- the second transition state in the aqueous oxidation of the Zn-Se bond of Zn(OH)(H2O)2-SeH (a cluster model of ZnSe) by H2O2, 3 further explicit waters, etchant at 1 mol/L, multistep oxidation; at this point: Se-O forms, Zn-Se breaks, O-O breaks and H transfer: B3LYP-D4/C-PCM Zn-Se distance (bond to the leaving group) 2.575 Å, magnitude of the imaginary frequency 465 cm-1